Simulation summary

formula	symmetry	system	functional	remark	result
Sr2VN3	C2/c	Ta substituting for V, 1 in 4	MACE-MPA-0 (machine-learned potential)	-	substitution energy -0.18 eV
Au6Sn3Bi	Cmc2_1	(100) face, 9.3 Å thick layer	DFT-PBEsol	-	work function 4.17 eV
InGa3Al2N6	P31m	(10-10) face, 9.6 Å thick layer	DFT (LDA)	-	electron affinity 4.37 eV
ordered Hf0.8Zr0.2Co	P4/mmm	(101) face, 9.2 Å thick layer	HISS	-	net moment 0.39 μB/atom
MnTa2S6	C2/m	2D slab, 2 ML	HSEsol	-	net moment 0.11 μB/atom
MgCd2HgTe4	Pm	neutral native Mg interstitial (Mg(i)), 32-atom supercell, elemental reference states	vdW-DF2	doubtful: it includes the strain energy of another functional's geometry	defect formation energy 0.16 eV
CaNiAgGe	P4/nmm	(100) face, 9.8 Å thick layer	DFT-HSE06	doubtful: it includes the strain energy of another functional's geometry	surface energy 0.73 J/m2
HfAu4Zn3	Cmmm	-	DFT-r2SCAN	-	volume 16.5 Å³/atom
Sc2MnGe2	P4/mbm	(100) face, 9.8 Å thick layer	DFT-HSE06	not the ground state	work function 3.30 eV
Cd4Zn3Se2Te5	R3m	neutral Cd monovacancy (V(Cd)) (next to 4 Te), 42-atom supercell, elemental reference states	DFT-HSE06	doubtful: it includes the strain energy of another functional's geometry	defect formation energy 2.85 eV
Hg3As2Cl2	P-1	Se substituting for Cl, 1 in 10	r2SCAN+D3(BJ)	-	lattice constant a 4.268 Å; lattice constant b 5.874 Å; lattice constant c 8.296 Å; mean distance from the doped site to its nearest neighbour 2.488 Å; change in volume per atom -2.145 %
HfWO4	I4_1md	(110) face, 4.8 Å thick layer	DFT-PBEsol	-	density of states within about 0.2 eV of the Fermi level 0.571 states/eV per atom
TaSn2S3Se3	P3m1	neutral Se-on-Sn antisite (site 2 of 2), 36-atom cell, from the pure elements	DFT-r2SCAN	doubtful: it includes the strain energy of another functional's geometry	defect formation energy 2.10 eV
TaIrZn2	F-43m	(110) face, 8.7 Å thick layer	DFT-r2SCAN	-	work function 4.65 eV
ZrPd4Zn5	P4/mmm	neutral Zr monovacancy (V(Zr)), 40 atoms per supercell	DFT (LDA)	-	density of states within about 0.4 eV of the Fermi level 0.458 states/eV per atom
Ni3In	Pm-3m	Cu substituting for In, 1 in 8	DFT-r2SCAN	-	density of states within about 0.4 eV of the Fermi level 0.814 states/eV per atom; spin polarisation near the Fermi level -53.16 %; net spin moment of the cell 8.289 μB; largest spin moment on one atom 0.449 μB
HgCd2	I4/mmm	-	r2SCAN+rVV10	-	density of states within about 0.2 eV of the Fermi level 0.279 states/eV per atom; mean Fermi velocity 12.95 10⁵ m/s
FeVO4	I-4m2	-	DFT-PBEsol	-	lattice constant a 5.759 Å; lattice constant c 8.181 Å
LaRuIn4	-	slab cut parallel to the (001) plane, thickness t ≈ 15 Å (ordered-cell indices)	DFT-PBEsol	-	calculated band gap 0.00 eV
CdHg3ZnTe5	Imm2	(100) face, 6.8 Å thick layer	DFT-r2SCAN	-	electron affinity 4.01 eV
TiNb8	I4/mmm	Mo on the Nb site (Mo(Nb)) (next to 6 Nb and 2 Ti), 1 in every 24 substituted	SevenNet-0 (machine-learned potential)	-	substitution energy -0.63 eV
cubic perovskite SrSiO3	-	Y on the Sr site (Y(Sr)), 1 in every 8 substituted	DFT-r2SCAN	-	lattice constant a 3.679 Å; mean distance from the doped site to its 12 nearest neighbours 2.540 Å; change in volume per atom 1.718 %
La2Ti2O7	C2/m	-	vdW-DF2	doubtful: it includes the strain energy of another functional's geometry	energy of formation -3.70 eV/atom
Ge2Sb4S3Te5	Cm	Se on the S site (Se(S)) (site 1 of 3), 1 in every 9 substituted	r2SCAN+rVV10	-	lattice constant a 7.135 Å; lattice constant b 4.121 Å; lattice constant c 26.92 Å; mean distance from the doped site to its 6 nearest neighbours 2.979 Å; change in volume per atom 0.582 %
Ti3IrO	Cmcm	(110) surface, 8.6 Å film	DFT-r2SCAN	-	density of states within about 0.4 eV of the Fermi level 0.733 states/eV per atom
WTe2	-	2D slab	DFT-HSE06	-	calculated band gap 1.43 eV
ScZrGa4	F-43m	Ti on the Zr site (Ti(Zr)), 1 in every 4 substituted	r2SCAN+D3(BJ)	-	substitution energy 0.73 eV
Ti3NbC2N2	R3m	-	vdW-DF3-opt1	doubtful: it includes the strain energy of another functional's geometry	energy of formation -1.38 eV/atom
PbI2	-	Ag on the Pb site (Ag(Pb)) in a sheet, 1 in every 12 substituted	HISS	-	electron affinity 6.62 eV
B11 TiAu	-	Ag on the Au site (Ag(Au)), 25% Ag-doped	DFT (LDA)	-	density of states within about 0.4 eV of the Fermi level 0.592 states/eV per atom
TaCo4Ga3	I4/mmm	(100) face, 10.2 Å thick layer	PET-OMat-S (machine-learned potential)	-	surface energy 1.55 J/m2
LaIr2Al2	-	slab cut parallel to the (100) plane, ~8 Å thick, indexed on the ordered crystal's axes, outermost Al replaced by Ga	DFT (LDA)	-	density of states within about 0.2 eV of the Fermi level 0.552 states/eV per atom